First-principles data

GGA-PBE gives rhombohedral Co9 Ti1 V2 in R3m, #160 a formation energy of -0.19 eV per atom.
GGA-PBEsol predicts that tetragonal Mo1 O8 Si1 Ta2 in P-4m2, #115 (remark: doubtful: it includes the strain energy of another functional's geometry) has a formation energy of -2.19 eV per atom.
DFT-LDA predicts that trigonal Ga3 In5 Se8 in P3m1, #156 (remark: doubtful: it includes the strain energy of another functional's geometry) has a formation energy of -0.48 eV per atom.
GGA-PBEsol predicts that Al3NP2 in P3m1 has a formation energy of -0.59 eV per atom.
GGA-PBEsol gives In2Ga3AlN6 in P3m1 (remark: doubtful: it includes the strain energy of another functional's geometry) a formation energy of -0.49 eV per atom.
GGA-PBEsol gives trigonal As2 B3 Ga1 Sb2 in P3m1, #156 a formation energy of 0.21 eV per atom.
MACE-MPA-0 (machine-learned potential) predicts that trigonal Au4 Cu2 Pd3 Sn3 in P3m1, #156 has a formation energy of 0.02 eV per atom.
GGA-PBE gives rhombohedral O6 Pb1 Sc2 Zr1 in R32, #155 (remark: doubtful: it includes the strain energy of another functional's geometry) a formation energy of -2.80 eV per atom.